Cs2MgI4 (I4/mmm) was studied in r2SCAN meta-GGA, where its E_f equals -1.7 eV/atom.

Within WC, CaScTaPt2 (I-4m2) is found to have an E_f of -0.7 eV/atom.

Within HSE06 hybrid DFT, In3BN2P2 (P3m1) is found to have an E_f of 0.1 eV/atom.

Within MS-PBEl, Ti2NbAl2 (Amm2) (remark: doubtful: it includes the strain energy of another functional's geometry) is found to have an E_f of -0.2 eV/atom.